With rev-vdW-DF2, we obtain for AlCl3 on Al-terminated Al3Ta(110) with a preadsorbed N(CH3)2 density of 3.6 × 10¹⁴ cm⁻² (lateral cell area: 1.4 nm²) a shortest bond from adsorbate Al to surface Ta of 2.73 Å, a shortest bond from adsorbate Al to surface Al of 2.85 Å, a shortest bond from adsorbate Cl to surface Al of 2.44 Å and a longest Al-Cl bond length within the adsorbate of 2.39 Å.